{"formula": "MnPd₅Sn", "sg": "P4/mmm, No. 123", "xc": "DFT (r2SCAN)", "N(EF) with SOC [per eV per atom]": 0.42}
{"formula": "MgVP₄O₁₂", "sg": "C2/c, No. 15", "xc": "r²SCAN+U", "vanadium site moment [μ_B]": 2.25}
{"formula": "inverse trirutile Mn₂TeO₆", "sg": "P4₂/mnm, No. 136", "xc": "r²SCAN+U shifted to the HSE06 gap", "refractive index at 589 nm (E ⊥ c)": 2.72, "index of refraction along c at a wavelength of 589 nm": 2.75}
{"formula": "La₈CoCu₂", "sg": "C2/m, No. 12", "xc": "DFT (r2SCAN)", "saturation magnetic polarisation Js [T]": 0.038, "Fermi-level spin polarization [%]": 10}
{"formula": "Nb12InSn3", "sg": "Pmmm", "xc": "DFT (r2SCAN)", "zz component of the In electric-field-gradient tensor in its principal axis system [×10²¹ V/m²]": 0.51, "asymmetry parameter η of the In EFG tensor": 0.84, "magnitude of the In quadrupole coupling constant [MHz]": 9.45, "highest-frequency In NQR line [MHz]": 1.48}
{"formula": "Co2WGa", "sg": "P4/mmm", "xc": "DFT (r2SCAN)", "number of 4p electrons per gallium atom in filled states": 2.5, "band center ε_4p − EF of occupied Ga states [eV]": -4.78}
{"formula": "AgPd(SO₄)₂", "sg": "P1̄, No. 2", "xc": "DFT (r2SCAN)", "formation enthalpy [eV per atom]": -1.02}
{"formula": "Zr2Fe2Ni5", "sg": "C2/m", "xc": "DFT (r2SCAN)", "elastic stiffness constant C11 [GPa]": 305, "elastic stiffness constant C12 [GPa]": 124, "elastic stiffness constant C13 [GPa]": 90.5, "elastic stiffness constant C22 [GPa]": 288, "elastic stiffness constant C23 [GPa]": 121, "elastic stiffness constant C33 [GPa]": 318}
{"formula": "Rb2Cd2TeO6", "sg": "C2/m", "xc": "DFT (r2SCAN)", "cell volume per atom [Å³/atom]": 16.7}
{"formula": "Y6P3TeS2", "sg": "C2/m", "xc": "DFT (r2SCAN)", "remark": "metallic, and in good metals electrons carry most of the heat", "bulk modulus divided by modulus of rigidity": 1.51, "longitudinal speed of sound [km/s]": 5.75, "transverse sound velocity [km/s]": 3.41, "mean sound velocity vm [km/s]": 3.78, "characteristic Debye temperature Θ [K]": 393, "amorphous limit of the lattice thermal conductivity [W m⁻¹ K⁻¹]": 0.85}
{"formula": "HfZrNiP", "sg": "P2₁/m, No. 11", "xc": "DFT (r2SCAN)", "mean atoms-in-molecules (AIM) charge on Hf [e]": 1.50, "mean atoms-in-molecules (AIM) charge on Zr [e]": 1.51, "mean atoms-in-molecules (AIM) charge on Ni [e]": -1.35, "mean atoms-in-molecules (AIM) charge on P [e]": -1.66}
{"formula": "Na2ZnSn2S6", "sg": "Fdd2", "xc": "r²SCAN+rVV10", "bulk modulus B0 [GPa]": 28}
{"formula": "Y₄SiAsS₂", "sg": "P2/m, No. 10", "xc": "DFT (r2SCAN)", "elastic stiffness constant C44 [GPa]": 67.7, "elastic stiffness constant C55 [GPa]": 67.6, "elastic stiffness constant C66 [GPa]": 57.7, "elastic stiffness constant C15 [GPa]": -18.5, "elastic stiffness constant C25 [GPa]": 15.8, "elastic stiffness constant C35 [GPa]": 1.2}
{"formula": "Ca₄In₂Ga", "sg": "R3̄m, No. 166", "xc": "DFT (r2SCAN)", "absorptive part of the interband relative permittivity at 0.5 eV": 56, "absorptive part of the interband relative permittivity at 0.75 eV": 39, "absorptive part of the interband relative permittivity at 1 eV": 41, "absorptive part of the interband relative permittivity at 1.25 eV": 32, "absorptive part of the interband relative permittivity at 1.5 eV": 22, "absorptive part of the interband relative permittivity at 2 eV": 13}
{"formula": "NiGe", "sg": "C2/m", "xc": "DFT (r2SCAN)", "Ni 3d contribution to N(EF) in states per eV per Ni atom": 0.38, "Ge 4s contribution to N(EF) in states per eV per Ge atom": 0.055, "Ge 4p contribution to N(EF) in states per eV per Ge atom": 0.22}
{"formula": "CuHgCr4S8", "sg": "F-43m", "xc": "DFT (r2SCAN)", "Cu–S nearest-neighbor distance [Å]": 2.32, "Cr–S nearest-neighbor distance [Å]": 2.40, "Hg–S nearest-neighbor distance [Å]": 2.46}